Calculated properties

With PBEsol+DMFT, we obtain for cubic Co4MnNb (space group F-43m, cubic) (1 + 1 superlattice) a computed band gap of 0.00 eV.

Calculations on CsKCAs2 (space group C2/m) (2 + 2 superlattice) with r²SCAN yield a computed band gap of 1.51 eV.

Calculations on CaC2-type barium peroxide with GW (G0W0 from r2SCAN) yield a computed band gap of 4.06 eV.

With r²SCAN, we obtain for orthorhombic Ba2Ga6GeSi (space group Amm2, orthorhombic) (1 + 1 superlattice) a computed band gap of 0.00 eV.